Computed values

We ran r²SCAN on ULi5S5 (C2/m) and found that its electron effective mass along the b axis is 4.8 m_0, its electron m* at 21° relative to [101] is 7.2 m_0 and its electron m* at 8° relative to [10−1] is 32 m_0.